First-principles data

PBE+D3(BJ) run on S2Zr (P-3m1) finished: lowest zone-center optical phonon frequency (negative if imaginary) = 157.7 cm-1
GFN1-xTB (tight binding) run on AlIn4P5 (R3m) finished: lowest zone-center optical phonon frequency (negative if imaginary) = 34.82 cm-1
DFT (PBEsol) run on GaInN2 (R-3m) finished: lowest zone-center optical phonon frequency (negative if imaginary) = 128.1 cm-1
MACE-MPA-0 (machine-learned potential) run on MoRuSi4 (Cmme) finished: lowest zone-center optical phonon frequency (negative if imaginary) = 68.58 cm-1
DFT (PBE) run on Ag2Se (I4/mmm), under biaxial strain of +1% in the (001) plane finished: lowest zone-center optical phonon frequency (negative if imaginary) = 14.96 cm-1
DFT (PBEsol) run on BaCaO6Ti2 (Imm2) finished: lowest zone-center optical phonon frequency (negative if imaginary) = -102.3 cm-1, relative permittivity εr (electronic contribution, averaged over directions) = 5.897, n∞ (orientational average) = 2.428
DFT (r2SCAN) run on O6PbSrTi2 (Pmm2), sheared by +4.5% between the [001] and [100] axes finished: lowest zone-center optical phonon frequency (negative if imaginary) = 68.55 cm-1, relative permittivity εr (electronic contribution, averaged over directions) = 5.753, n∞ (orientational average) = 2.398 [experiment: Pb0.5Sr0.5TiO3 (alloy): refractive index 2.27 (film, at 532 nm)]
PET-OMat-S (machine-learned potential) run on Al3InN8Sc4 (C2/m) finished: lowest zone-center optical phonon frequency (negative if imaginary) = 100.7 cm-1